{"compound": "adsorbed HCl on unpassivated Ge(100) with a p(2×2) buckled-dimer reconstruction", "system": "coverage 0.78 per nm², intact", "method": "r²SCAN+rVV10", "remark": "at best metastable, as a reacted form is lower in r2SCAN+rVV10", "shortest bond from adsorbate Cl to surface Ge [Å]": 2.74, "largest change in Cl-H bond length on adsorption [Å]": 0.076}